Relaxed structures from a DFT study of CHCHCH adsorbed on Si-terminated CoSi2(111) precovered with 16.1 Si per nm²

They can include metastable forms and reference structures, such as a clean host or a free molecule. Learned potentials proposed many of the starting structures, and made any amorphous part.

A slab (C3Co36H3Si90), relaxed in rev-vdW-DF2 with the first 54 atoms held:
132
Lattice="11.3475 0 0 -5.6737 9.8272 0 0 0 30" pbc="T T F"
Si 0 2.184 6
Si 3.783 2.184 6
Si 7.565 2.184 6
Si -1.891 5.46 6
Si 1.891 5.46 6
Si 5.674 5.46 6
Si -3.782 8.735 6
Si 0 8.735 6
Si 3.783 8.735 6
Co 1.891 1.092 6.772
Co 5.674 1.092 6.772
Co 9.456 1.092 6.772
Co 0 4.368 6.772
Co 3.783 4.368 6.772
Co 7.565 4.368 6.772
Co -1.891 7.643 6.772
Co 1.891 7.643 6.772
Co 5.674 7.643 6.772
Si 0 0 7.544
Si 3.783 0 7.544
Si 7.565 0 7.544
Si -1.891 3.276 7.544
Si 1.891 3.276 7.544
Si 5.674 3.276 7.544
Si -3.783 6.552 7.544
Si 0 6.552 7.544
Si 3.783 6.552 7.544
Si 1.891 1.092 9.088
Si 5.674 1.092 9.088
Si 9.456 1.092 9.088
Si 0 4.368 9.088
Si 3.783 4.368 9.088
Si 7.565 4.368 9.088
Si -1.891 7.643 9.088
Si 1.891 7.643 9.088
Si 5.674 7.643 9.088
Co 0 0 9.861
Co 3.783 0 9.861
Co 7.565 0 9.861
Co -1.891 3.276 9.861
Co 1.891 3.276 9.861
Co 5.674 3.276 9.861
Co -3.783 6.552 9.861
Co 0 6.552 9.861
Co 3.783 6.552 9.861
Si 0 2.184 10.633
Si 3.783 2.184 10.633
Si 7.565 2.184 10.633
Si -1.891 5.46 10.633
Si 1.891 5.46 10.633
Si 5.674 5.46 10.633
Si -3.782 8.735 10.633
Si 0 8.735 10.633
Si 3.783 8.735 10.633
Si -1.882 3.26 12.176
Si 1.924 3.263 12.18
Si 5.695 3.264 12.182
Si 0.022 6.547 12.179
Si 3.832 6.544 12.185
Si 7.557 6.544 12.182
Si -5.652 9.799 12.181
Si -1.872 9.823 12.182
Si 1.916 9.82 12.182
Co 0.021 2.153 12.915
Co -1.904 5.46 12.923
Co 1.944 5.461 12.922
Co 0.02 8.727 12.948
Co 3.802 2.18 12.967
Co 7.585 2.179 12.965
Co 5.691 5.431 13.005
Co -3.766 8.725 12.96
Co 3.806 8.724 12.957
Si 0.016 4.362 13.579
Si 1.911 1.076 13.716
Si 5.689 1.089 13.71
Si 9.469 1.075 13.717
Si -1.885 7.647 13.711
Si 1.916 7.646 13.712
Si 5.69 7.629 13.734
Si 3.805 4.352 13.756
Si 7.572 4.353 13.755
Si 0.01 2.139 15.183
Si -1.944 5.485 15.193
Si 1.962 5.485 15.194
Si 0.013 8.782 15.231
Si 3.81 2.17 15.261
Si 7.56 2.168 15.26
Si 5.683 5.418 15.319
Si -3.78 8.726 15.261
Si 3.801 8.726 15.26
Co 0.006 4.393 15.843
Co 1.886 1.091 16.092
Co 5.684 1.095 16.077
Co 9.481 1.089 16.094
Co 5.684 7.617 16.078
Co -1.881 7.654 16.085
Co 1.901 7.651 16.09
Co 3.75 4.34 16.19
Co 7.612 4.34 16.182
Si 0.008 6.556 16.455
Si -1.827 3.271 16.571
Si 1.837 3.273 16.569
Si 3.791 0.011 16.792
Si 7.575 0.009 16.792
Si -3.761 6.544 16.835
Si 3.781 6.546 16.838
Si 5.683 9.795 16.814
Si 5.683 3.272 16.852
Si 0.014 4.485 18.027
Si 1.845 1.062 18.421
Si 5.692 1.096 18.401
Si 9.537 1.062 18.426
Si 5.691 7.572 18.399
Si -1.886 7.676 18.422
Si 1.932 7.683 18.427
Si 7.687 4.341 18.558
Si 3.706 4.351 18.558
Si 0.029 6.517 19.284
Si 3.789 0.04 19.441
Si 7.598 0.044 19.448
Si -1.501 3.251 19.368
Si 1.556 3.261 19.359
Si 5.696 3.269 19.431
Si -3.751 6.566 19.468
Si 3.796 6.569 19.482
Si 5.694 9.712 19.468
C 0.04 3.384 20.692
C 0.023 5.939 21.056
H 0.044 2.51 21.361
C 0.026 4.651 21.482
H 0.008 6.717 21.828
H 0.01 4.491 22.569
